Ba2SrAs2 [P-3m1, trigonal], -1.5% biaxial strain in the (0001) plane by HSE06 → lattice strain perpendicular to the (0001) planes 2.221 %
NaInBr4 [I-4, tetragonal] by WC → direction-averaged hole mass mh (harmonic mean) 2.224 m₀
PtIn [R-3m, rhombohedral] by LAK → average volume per atom 18.7 Å³ per atom
Ta2CuPdAl2 [C2/m] by r2SCAN → average volume per atom 14.9 Å³ per atom
Mo2Co3Cu [R-3m, rhombohedral] by HSEsol → calculated band-gap energy 0.00 eV
CaIrNiP2 [I-4m2, tetragonal] by HSE06 (remark: without LO-TO splitting) → ω_max(Γ) 345 cm⁻¹
LiYPdSi [F-43m, cubic] by LDA (remark: without LO-TO splitting) → ω_max(Γ) 364 cm⁻¹
Hf2MnN [Cmcm] by r2SCAN (remark: without LO-TO splitting) → ω_max(Γ) 521 cm⁻¹
CaY2Te3 [P-3m1, trigonal] by SevenNet-l3i5 (machine-learned potential) → GH 16.88 GPa, Young's modulus (Voigt–Reuss–Hill average) 44.96 GPa, elastic stiffness c11 65.38 GPa, elastic stiffness c12 28.12 GPa, elastic stiffness c13 38.92 GPa, elastic stiffness c33 57.64 GPa
Hg7Se6Te [R3m, rhombohedral], at 1.5 GPa by r2SCAN (remark: without LO-TO splitting) → ω_max(Γ) 182 cm⁻¹
SrLaPt2P2 [P-3m1, trigonal] by HSE06 → electronic DOS in a window of about ±0.2 eV centered on the Fermi energy 0.166 states/eV per atom, GH 43.99 GPa, Young's modulus (Voigt–Reuss–Hill average) 115.6 GPa, elastic stiffness c11 198.7 GPa, elastic stiffness c12 119.3 GPa, elastic stiffness c13 49.27 GPa
Mg2AgInSe4 [I-42m], +1.5% biaxial strain in the (100) plane, other dimensions held by HSE06 → min. optical phonon freq. at Γ (imag. as negative) 51.31 cm⁻¹